Calculated properties

crystal, symmetry, case, theory, remark, result
β-Si3N4(0001) with respective NH2 and NH surface densities of 6.0 and 6.0 nm⁻², -, "reaction N-H* + Si2H6 → N-SiH2(SiH3)* + H2 (first ligand exchange), 1.50 nm² supercell", HSE06-D3(BJ)//r2SCAN+rVV10, -, calculated gap between the highest occupied and lowest unoccupied levels of the unreacted thin slab (surface states included) 4.14 eV; pre-reaction HOMO level of the slab relative to E_vac -4.86 eV; slab ε_LUMO referenced to the vacuum level (before reaction) -0.72 eV; calculated thin-slab Eg at the TS including surface states 4.45 eV; calculated thin-slab band gap including surface states after the reaction and removal of any gaseous product 4.38 eV; vacuum-referenced highest occupied level of the reacted slab once any volatile product has desorbed -5.23 eV
"bare CoSi2(111), ending in a Si-Co-Si trilayer", -, "ordered monolayer of the phosphonic acid C8H19O3P (R-PO(OH)2 → RPO3H* + ½ H2, R = octyl), areal density 3.28 nm⁻², 2-molecule supercell", optB88-vdW on rev-vdW-DF2 geometries, not checked against measurements; noisy by about 0.05 eV, bare-surface work function Φ0 5.32 eV
amorphous InGaZnO_x (In/Ga/Zn molar ratio 5/1/6), -, "O atom (bonded to 2 In and 2 Zn; 3.49 Å from the defect) at an O vacancy (charge +2; the missing O was bonded to 1 In, 1 Ga and 2 Zn; nearest metals Zn at 1.9 Å, Zn at 2.2 Å, Ga at 2.4 Å, In at 2.6 Å and Zn at 3.1 Å)", LAK on r2SCAN geometries, such values missed their lab check; a learned potential made the glass, ¹⁷O quadrupolar coupling constant C_Q 1.95 MHz
gas-phase oxidative addition WCp2 + HF → WHCp2F, -, -, transition-state theory with Eckart tunneling on r2SCAN-D4//ωB97X-D3(BJ), "the same calculation in ωB97M-V missed its lab check on rates; needs a change of spin, so may be far slower; may be far slower at low pressure; a path in another spin may be far faster; strong spin-orbit coupling is left out", log10 of the triplet-channel high-pressure limiting rate coefficient in cm³ molecule⁻¹ s⁻¹ at 100 °C -18.3; log10 of the triplet-channel high-pressure limiting rate coefficient in cm³ molecule⁻¹ s⁻¹ at 200 °C -17.1; log10 of the triplet-channel high-pressure limiting rate coefficient in cm³ molecule⁻¹ s⁻¹ at 300 °C -16.3; log10 of the triplet-channel high-pressure limiting rate coefficient in cm³ molecule⁻¹ s⁻¹ at 400 °C -15.7
amorphous Al2O3 with 7.2 OH groups/nm², -, "C atom (bonded to 3 H and N; one of 8 alike) of intact adsorbed Zr(NMe2)4, 0.45 nm⁻² coverage", HSE06 ΔSCF on r2SCAN+rVV10 geometries, "its lab check passed, but had no case like this; one small patch, and a learned potential made the glass; the surface is metastable, as it has a lower form; at best metastable, as a reacted form is lower", BE(C 1s) relative to E_vac of the surface prior to adsorption (single-line experimental calibration) 290.52 eV
gaseous SeMe, -, name: methylselenium, G0W0@ωB97X-D3(BJ)//ωB97X-D3(BJ), not checked against measurements, "binding energy of occupied level 7, counted from the highest, with levels of like energy grouped 15.3 eV; binding energy of occupied level 8, counted from the highest, with levels of like energy grouped 19.7 eV; binding energy of occupied level 9, counted from the highest, with levels of like energy grouped 20.6 eV; binding energy of occupied level 10, counted from the highest, with levels of like energy grouped 24.0 eV; binding energy of occupied level 11, counted from the highest, with levels of like energy grouped 24.3 eV"
ordered GeSe0.75S0.25, "P-1, #2", "Sb dopant on a S site (Sb_S), ordered alloy", r2SCAN+rVV10, -, "number of unpaired electrons in the 0 charge state 1; number of unpaired electrons in the -1 charge state 0.0; local magnetic moment on the Sb atom in charge state 0, within its PAW sphere 0.14 Bohr magnetons"
H2* + O* → OH* + H* on the silicon-terminated (110) surface of Mo5Si3, -, -, harmonic transition-state theory on rev-vdW-DF2, this method missed its lab check on barriers; DFT didn't follow the whole path, "log10 of the forward rate constant in site⁻¹ s⁻¹ at 200 °C and unit coverages 0.1; log10 of the forward rate constant in site⁻¹ s⁻¹ at 300 °C and unit coverages 1.7; log10 of the forward rate constant in site⁻¹ s⁻¹ at 400 °C and unit coverages 2.8; log10 of the reverse rate constant in s⁻¹ at 300 °C, per site at unit coverages 3.3"
Al(N(CH3)2)2(acac) adsorbed on Al/Cu-terminated θ-CuAl2(101), -, acac: acetylacetonate, detailed balance with unit sticking on optB88-vdW//rev-vdW-DF2, the same calculation in rev-vdW-DF2 missed its lab check on binding energies, log10(k_des/s⁻¹) at 200 °C -2.9; log10(k_des/s⁻¹) at 300 °C 1.1; log10(k_des/s⁻¹) at 400 °C 3.9
GaAs (gallium monoarsenide), -, "Si–vacancy defect pair (Si_As–V_As), charge +1, spin 1/2, about Cs symmetry, nucleus: Ga with 4 As at 2.45 to 2.47 Å, 4.02 Å from the atom with the most spin, mean of 2 alike", r2SCAN on HSE06 geometries, this charge is never the stable one; the isotropic part lacks core polarization; in a test radical the isotropic part was over 25% off the all-electron value, isotropic hyperfine parameter a(⁶⁹Ga) 51.6 MHz; ⁶⁹Ga anisotropic hyperfine parameter b (A∥ = a + 2b) 4.49 MHz
(111)-oriented bixbyite In2O3 with a bare surface, -, "C atom (bonded to 3 H and N; one of 2 alike) of intact adsorbed SiMe3(NMe2), 0.56 nm⁻² coverage", HSE06 ΔSCF on r2SCAN+rVV10 geometries, "its lab check passed, but had no case like this", BE(C 1s) relative to E_vac of the surface prior to adsorption (single-line experimental calibration) 291.47 eV
amorphous HfAl2O5, -, "reaction Al-O + H2 → Al-H + H-O of one molecule with one Al-O bond, at one 1.73 Å bond picked for a low product, with the attacked Al bonded to 4 O, and the leaving O to 3 Al at angles of 116° and 125° to the bond", rev-vdW-DF2 on r2SCAN+rVV10 geometries, "barely checked against measurements; a learned potential made the glass; probably about 0.2 eV too low, to judge by coupled cluster on molecules; the search is unsure in glasses with a metal; the attacked bond doesn't fully break", energy of the activated complex relative to the free gas and the bare glass 1.54 eV; E_act with respect to the molecule's most favorable state next to the bond 0.98 eV
additional rhodium atom in the amorphous Hf2Si2O5N2 matrix, -, "charge state 0, ground-state site in each structural model, averaged over models", r2SCAN+rVV10 on r2SCAN geometries, not checked against measurements; a learned potential made the glass, heat of solution relative to bulk Rh 1.94 eV; solution energy relative to an isolated Rh atom -3.85 eV
"hydroxylated tetragonal SrTiO3(001) (SrO termination, reconstructed) with Sr-Sr bridging OH and lattice OH, after adsorbing 6.6 HCl per nm²", -, 1.21 nm² surface cell, r2SCAN+rVV10, "a rebuilt layer, which a real surface needn't reach", "average Bader atomic charge before the modification, for lifted surface Sr bonded to 4 of the added Cl 1.63 e; mean Bader charge on the modified surface, lifted Sr bonded to 4 added Cl 1.67 e; avg. Sr–O backbond length, pre-modification (only bonds left intact, raised surface Sr with 4 added Cl attached) 2.532 Å; mean interatomic distance r(Sr–O) in the modified structure for intact back bonds of outward-displaced surface Sr coordinated by 4 added Cl 2.514 Å"
HfSiO4, I41/amd, "P on Si's site next to Si on Hf's site, charge -1, atom: P with 4 O at 1.50 to 1.56 Å, part of the defect", PBEsol ΔSCF on r2SCAN geometries, "such values missed their lab check, which had only other elements", P 2p core-level binding energy shift relative to substitutional P on the Si site in charge state +1 -1.06 eV
gas-phase dissociation Co(CO)2(NO)(NMe3) → Co(CO)2(NO) + NMe3, -, -, PBE0-D3(BJ)//ωB97X-D3(BJ), not checked against measurements, bond dissociation energy D_0 1.10 eV